PBEsol run on ordered Ti2Te2.5S0.5 (C2/m) finished: D(E) averaged from about 0.2 eV below to about 0.2 eV above EF = 0.451 states/eV per atom
PBEsol run on Hf3Rh2PdAl3 (P-62m), -1% (0001) biaxial strain finished: D(E) averaged from about 0.2 eV below to about 0.2 eV above EF = 0.450 states/eV per atom, average in-plane normal stress (+ tensile, − compressive) = -1.402 GPa
WC run on SrAu2 (P6/mmm), constrained to the BaAu2 lattice finished: D(E) averaged from about 0.2 eV below to about 0.2 eV above EF = 0.347 states/eV per atom, average Fermi velocity = 7.721 10⁵ m/s
vdW-DF2 run on Pb2Cd3SeTe4 (I4mm), at 6 GPa finished: D(E) averaged from about 0.2 eV below to about 0.2 eV above EF = 0.200 states/eV per atom
WC run on BaSr4Mg4 (I4/mmm) (remark: doubtful) finished: D(E) averaged from about 0.2 eV below to about 0.2 eV above EF = 1.026 states/eV per atom
r2SCAN+rVV10 run on Sn2ZrS3Te3 (P3m1), +1.6% strain applied along the [11-20] axis finished: D(E) averaged from about 0.2 eV below to about 0.2 eV above EF = 0.194 states/eV per atom, E_strained − E_unstrained = 1.624 meV atom⁻¹, applied uniaxial stress (σ > 0 for tension) = 1.171 GPa
r2SCAN+SOC run on Y3CuO (P4/mbm) finished: D(E) averaged from about 0.2 eV below to about 0.2 eV above EF = 0.714 states/eV per atom
LDA run on Sc2Ag2Cu2CdIn (P-4m2) finished: D(E) averaged from about 0.2 eV below to about 0.2 eV above EF = 0.504 states/eV per atom
MS-PBEl run on FeCoPd6 (P4/mmm), at 10 GPa finished: D(E) averaged from about 0.2 eV below to about 0.2 eV above EF = 0.744 states/eV per atom, spin polarization around the Fermi energy = -29.60 %, largest single-site spin moment (m_max) = 3.361 μ_B
v2-sregTM run on MnAu2Ag6 (P-1), +2% strain applied along the [100] axis finished: D(E) averaged from about 0.2 eV below to about 0.2 eV above EF = 0.331 states/eV per atom, spin polarization around the Fermi energy = -17.98 %, largest single-site spin moment (m_max) = 4.039 μ_B
MS-B86bl run on Nb2Ti3V4 (P-3m1), +2% biaxial strain in the (0001) plane finished: D(E) averaged from about 0.2 eV below to about 0.2 eV above EF = 1.114 states/eV per atom
SG4 run on Hf6CuTe2 (P-62m) finished: D(E) averaged from about 0.2 eV below to about 0.2 eV above EF = 0.471 states/eV per atom